Computed values

r2SCAN+rVV10 run on GaHF4 (#15) finished: m_h* (4° from a) = 1.2 m0, hole effective mass at 4 degrees from the direction perpendicular to the ab plane = 40 m0
r2SCAN meta-GGA run on TaNaN2 (#166) finished: hole effective mass in the ab plane = 0.30 m0, effective mass of holes in the c direction = 16 m0
r2SCAN+U+rVV10 run on W2NCl8 (P-1) finished: hole eff. mass (8° from c) = 1.6 m0, hole effective mass m_h* at 7° from the b* axis = 6.2 m0, m_h* (5° from a) = 28 m0
r2SCAN+rVV10 run on C17H14S (#2) finished: hole mass along an axis tilted 14° from [10−1] = 2.0 m0, hole mass along an axis tilted 25° from [101] = 2.8 m0, hole effective mass m_h* at 12° from the b* axis = 8.1 m0
r2SCAN+rVV10 run on C10H14 (P21/c) finished: m_h* (3° from a) = 1.1 m0, hole effective mass at 3 degrees from the direction perpendicular to the ab plane = 14 m0
r2SCAN+rVV10 run on RhSiTe3 (#148) finished: hole effective mass in the ab plane = 1.6 m0, effective mass of holes in the c direction = 1.0 m0
r2SCAN+rVV10 run on BGGSe (BaGa2GeSe6) (#15) finished: hole effective mass m_h* at 2° from the (100) normal = 0.81 m0, b-axis hole mass m_h,b = 0.95 m0, hole eff. mass (2° from c) = 7.3 m0
r2SCAN+rVV10 run on In3SbS6 (P21/m) finished: m_h* (19° from a) = 1.7 m0, b-axis hole mass m_h,b = 1.8 m0, hole effective mass at 19 degrees from the direction perpendicular to the ab plane = 3.5 m0